When Ti2V4Pd3 (Fmm2) is calculated with MACE-MPA-0 (machine-learned potential), the V/N is 15 Å³ per atom. When a (001) slab of IrSrO4 (C2/c) (5.1 Å slab) is calculated with GGA-PBEsol, the surface formation energy is 0.7 J m-2. We ran SevenNet-l3i5 (machine-learned potential) on IrZrAs (Imm2) and found that its E_f is -0.8 eV per atom. When the (100) surface of CaHfS3 (Pnma) (3.5 Å film) is calculated with HSE, the conduction band minimum below the vacuum level is 4.3 eV. We ran r²SCAN on a (11-20) slab of CaSb (R3m) (7.2 Å slab) and found that its mean nearest-neighbour distance is 3.018 angstrom, its vertical distance between the film's topmost and bottommost nuclei is 5.343 angstrom and its shortest interatomic distance d_min is 2.906 angstrom. We ran PET-OMat-S (machine-learned potential) on Zn substituting for Al in Ta2AlC MAX phase (P63/mmc) (1 in 8) and found that its energy of substitution is 0.5 eV. When Ba5Sr5Mg2 (C2/m) is calculated with WC, the DOS near EF (about ±0.4 eV) is 1.237 states/eV per atom. We ran r²SCAN on Au incorporated on the In sublattice in D019 InNi3 (1-in-6 replacement) and found that its DOS near EF (about ±0.4 eV) is 0.909 states/eV per atom, its spin polarisation in the vicinity of the Fermi level is -50.02 %, its net spin magnetization integrated over the cell is 6.202 Bohr magnetons and its highest spin magnetic moment among all atomic sites is 0.419 Bohr magnetons. When a nanosheet of Ta2PtSe6 (C2/m) (layer count 1) is calculated with r²SCAN+D3(BJ), the mean nearest-neighbour distance is 2.525 angstrom, the distance between the outermost atomic planes is 3.879 angstrom, the cell length a is 3.386 angstrom and the lattice parameter b is 18.96 angstrom. We ran HSE on a thin (10-10)-oriented layer of Zn3Ni2IrLa3 (with a thickness of about 12 Å, orientation given in the ordered crystal's own axes) and found that its E_vac − EF is 2.6 eV. We ran TM on ReAgKBr3Cl3 (P1) and found that its total magnetic moment per atom is 0.3 μB/atom. We ran r²SCAN on a neutral Ag antisite on the Al site in AlZnAg2Sc4 (R-3m) (supercell of 32 atoms) (remark: doubtful: the result may have an error that comes from the set-up or the analysis) and found that its average outward relaxation of the first-neighbor shell around the defect is 0.012 angstrom. We ran HSE06+D3 on a nanosheet of Cu2TeCl6 (R-3) (layer count 1) and found that its E_vac − E_VBM is 6.8 eV. We ran GGA-PBEsol on a (010) slab of Ir5Cr (Cmmm) (11.4 Å slab) and found that its mean nearest-neighbour distance is 2.586 angstrom, its vertical distance between the film's topmost and bottommost nuclei is 9.220 angstrom and its shortest interatomic distance d_min is 2.538 angstrom. When TiTa2SiC4 (P3m1) is calculated with LDA, the DOS near EF (about ±0.2 eV) is 0.461 states/eV per atom. When a neutral vacant Pt site (site 2 of 4) in AlPt9Ta2 (P4/mmm) (24-atom supercell, elemental reference states) is calculated with HSE (remark: doubtful: it includes the strain energy of another functional's geometry), the formation enthalpy is 2.1 eV. We ran GGA-PBEsol on a neutral Ir vacancy in CrIrPt2 (P4/mmm) (32-atom cell, from the pure elements) and found that its formation enthalpy is 1.4 eV. When a neutral vacant Te site in Sc3Sb2Te (P63/mmc) (supercell of 48 atoms) is calculated with LDA, the DOS near EF (about ±0.4 eV) is 0.466 states/eV per atom. When Sc6AlGaO (F-43m) is calculated with HSE, the DOS near EF (about ±0.4 eV) is 0.795 states/eV per atom, the Voigt–Reuss–Hill shear modulus is 49.00 GPa, the modulus of elasticity (Hill average) is 123.2 GPa, the highest zone-center phonon frequency of the computed cell is 433.6 cm^-1, the energy relative to the composition-weighted average of Sc6Ga2O and Sc6Al2O in their Fm-3m forms is 0.075 meV/atom and the polycrystalline Poisson's ratio ν (Hill average) is 0.257. When As incorporated on the O sublattice (next to 1 Sn) in Ruddlesden-Popper barium orthostannate (1-in-20 replacement) is calculated with GGA-PBEsol, the calculated largest Eg near the Fermi energy is 1.407 eV and the calculated energy gap between occupied and unoccupied states is 0.000 eV. We ran r²SCAN on NiZrSi2 (Cmcm) and found that its DOS near EF (about ±0.2 eV) is 0.200 states/eV per atom. We ran MACE-MPA-0 (machine-learned potential) on a (001) slab of Al2Ir (Cmcm) (23.1 Å slab) and found that its surface formation energy is 1.4 J m-2. We ran r²SCAN on a (10-10) slab of GaIn2As2Sb (P-3m1) (6.8 Å slab) and found that its E_vac − EF is 4.2 eV. When a sheet of Mo2SSe2Te (Cm) (4 layers) is calculated with LDA (remark: doubtful), the E_vac − E_VBM is 4.9 eV. When Ag substituting for Pt in PtNiAl2 (I-4m2) (1 in 9) is calculated with HSE, the DOS near EF (about ±0.4 eV) is 0.169 states/eV per atom. When a (010) slab of VWO4 (Pmn21) (9.4 Å slab) is calculated with GGA-PBEsol, the surface formation energy is 1.2 J m-2. We ran r²SCAN on a (001) film of Al (about 12 Å thick, with Nb for the outermost Al) and found that its DOS near EF (about ±0.2 eV) is 0.824 states/eV per atom. We ran MACE-MPA-0 (machine-learned potential) on a (010) slab of ordered ZnSn0.5Si0.5N2 (Pmn21) (11.2 Å slab) and found that its surface formation energy is 1.0 J m-2. We ran r²SCAN on Cl incorporated on the Te sublattice in Ti3Te (P1) (1-in-8 replacement) and found that its energy of substitution is 0.7 eV. We ran r²SCAN on Au4Ag3Sn2 (C2/m) and found that its frequency of the lowest Γ-point optical mode (negative values denote imaginary frequencies) is 33.47 cm^-1. We ran rVV10 on a nanosheet of WAg2Se4 (I-42m) (layer count 1) and found that its E_vac − E_VBM is 5.2 eV. When Pb substituting for Ca (13-fold site) in Ca4In2O (I41/amd) (1 in 16) is calculated with r²SCAN, the energy of substitution is 1.1 eV.